formula & space group & theory & result \\
\hline
chalcopyrite GaAgS$_2$ & - & HSE06 & hole Fermi surface complexity factor (HSE06) 1.3; smallest principal hole effective mass (HSE06) 0.63 m0; HSE06 hole effective mass along the heaviest direction 1.16 m0; smallest HSE06 direct gap between the top two valence bands near the band edge 0.21 eV; assured p-type complexity factor at the HSE06 level 1.3; assured DOS mass m$_d$* for holes from HSE06 1.06 m0 \\
ordered CdTe$_{0.8}$S$_{0.2}$ & P3m1 & HSE06 & hole Fermi surface complexity factor (HSE06) 1.1; smallest principal hole effective mass (HSE06) 0.23 m0; smallest HSE06 direct gap between the top two valence bands near the band edge 0.09 eV; assured p-type complexity factor at the HSE06 level 1.1; assured DOS mass m$_d$* for holes from HSE06 0.38 m0 \\
strontium silver tantalum oxide Sr$_2$AgTaO$_6$ & P2$_1$/m & HSE06 & hole Fermi surface complexity factor (HSE06) 5.9; smallest principal hole effective mass (HSE06) 0.47 m0; HSE06 hole effective mass along the heaviest direction 10.77 m0; smallest HSE06 direct gap between the top two valence bands near the band edge 0.00 eV; assured p-type complexity factor at the HSE06 level 4.7; assured DOS mass m$_d$* for holes from HSE06 3.10 m0 \\
lithium cadmium titanium oxide Li$_2$CdTiO$_4$ & I$\bar{4}$2m & HSE06 & hole Fermi surface complexity factor (HSE06) 3.5; smallest principal hole effective mass (HSE06) 1.72 m0; HSE06 hole effective mass along the heaviest direction 7.66 m0; smallest HSE06 direct gap between the top two valence bands near the band edge 0.49 eV; assured p-type complexity factor at the HSE06 level 3.5; assured DOS mass m$_d$* for holes from HSE06 5.38 m0 \\
Na6Ge2S7 & C2/c & HSE06 & hole Fermi surface complexity factor (HSE06) 1.7; smallest principal hole effective mass (HSE06) 3.27 m0; HSE06 hole effective mass along the heaviest direction 13.64 m0; smallest HSE06 direct gap between the top two valence bands near the band edge 0.00 eV; assured p-type complexity factor at the HSE06 level 1.3; assured DOS mass m$_d$* for holes from HSE06 4.51 m0 \\
mercury tin sulfide HgSnS$_3$ & P2$_1$/m & HSE06 & hole Fermi surface complexity factor (HSE06) 6.2; smallest principal hole effective mass (HSE06) 0.17 m0; smallest HSE06 direct gap between the top two valence bands near the band edge 0.20 eV; assured p-type complexity factor at the HSE06 level 5.4; assured DOS mass m$_d$* for holes from HSE06 1.25 m0 \\
Ga4Se3S & P63mc & HSE06 & hole Fermi surface complexity factor (HSE06) 2.5; smallest principal hole effective mass (HSE06) 0.17 m0; HSE06 hole effective mass along the heaviest direction 1.73 m0; smallest HSE06 direct gap between the top two valence bands near the band edge 0.29 eV; assured p-type complexity factor at the HSE06 level 2.5; assured DOS mass m$_d$* for holes from HSE06 0.78 m0 \\
GaOF & Pmn21 & HSE06 & hole Fermi surface complexity factor (HSE06) 1.7; smallest principal hole effective mass (HSE06) 0.75 m0; HSE06 hole effective mass along the heaviest direction 9.54 m0; smallest HSE06 direct gap between the top two valence bands near the band edge 0.87 eV; assured p-type complexity factor at the HSE06 level 1.6; assured DOS mass m$_d$* for holes from HSE06 2.03 m0 \\
calcium scandium oxide CaSc$_2$O$_4$ & Cmce & HSE06 & hole Fermi surface complexity factor (HSE06) 4.6; smallest principal hole effective mass (HSE06) 0.72 m0; smallest HSE06 direct gap between the top two valence bands near the band edge 0.06 eV; assured p-type complexity factor at the HSE06 level 3.1; assured DOS mass m$_d$* for holes from HSE06 3.80 m0 \\
chalcopyrite BeGeAs$_2$ & - & HSE06 & hole Fermi surface complexity factor (HSE06) 1.3; smallest principal hole effective mass (HSE06) 0.34 m0; HSE06 hole effective mass along the heaviest direction 0.37 m0; smallest HSE06 direct gap between the top two valence bands near the band edge 0.03 eV; assured p-type complexity factor at the HSE06 level 1.3; assured DOS mass m$_d$* for holes from HSE06 0.41 m0 \\
CuAl3P2Se2 & P-4m2 & HSE06 & hole Fermi surface complexity factor (HSE06) 1.3; smallest principal hole effective mass (HSE06) 0.89 m0; HSE06 hole effective mass along the heaviest direction 1.84 m0; smallest HSE06 direct gap between the top two valence bands near the band edge 0.04 eV; assured p-type complexity factor at the HSE06 level 1.3; assured DOS mass m$_d$* for holes from HSE06 1.30 m0 \\
AlSiP & R3m & HSE06 & hole Fermi surface complexity factor (HSE06) 1.3; smallest principal hole effective mass (HSE06) 0.47 m0; HSE06 hole effective mass along the heaviest direction 1.73 m0; smallest HSE06 direct gap between the top two valence bands near the band edge 0.04 eV; assured p-type complexity factor at the HSE06 level 1.3; assured DOS mass m$_d$* for holes from HSE06 0.72 m0 \\
indium vanadium oxide In$_3$VO$_7$ & Cmcm & HSE06 & hole Fermi surface complexity factor (HSE06) 1.8; smallest principal hole effective mass (HSE06) 1.15 m0; HSE06 hole effective mass along the heaviest direction 2.32 m0; smallest HSE06 direct gap between the top two valence bands near the band edge 0.00 eV; assured p-type complexity factor at the HSE06 level 1.8; assured DOS mass m$_d$* for holes from HSE06 2.31 m0 \\
ZnAlPSe & R3m & HSE06 & hole Fermi surface complexity factor (HSE06) 1.2; smallest principal hole effective mass (HSE06) 0.61 m0; HSE06 hole effective mass along the heaviest direction 0.98 m0; smallest HSE06 direct gap between the top two valence bands near the band edge 0.04 eV; assured p-type complexity factor at the HSE06 level 1.2; assured DOS mass m$_d$* for holes from HSE06 0.78 m0 \\
barium titanium oxide BaTi$_4$O$_9$ & Pmmn & HSE06 & hole Fermi surface complexity factor (HSE06) 1.9; smallest principal hole effective mass (HSE06) 2.87 m0; HSE06 hole effective mass along the heaviest direction 25.61 m0; smallest HSE06 direct gap between the top two valence bands near the band edge 0.00 eV; assured p-type complexity factor at the HSE06 level 1.5; assured DOS mass m$_d$* for holes from HSE06 5.80 m0 \\
bismuth gallium selenide BiGa$_2$Se$_4$ & P4/nnc & HSE06 & hole Fermi surface complexity factor (HSE06) 1.9; smallest principal hole effective mass (HSE06) 0.97 m0; HSE06 hole effective mass along the heaviest direction 7.68 m0; smallest HSE06 direct gap between the top two valence bands near the band edge 0.00 eV; assured p-type complexity factor at the HSE06 level 1.9; assured DOS mass m$_d$* for holes from HSE06 2.05 m0 \\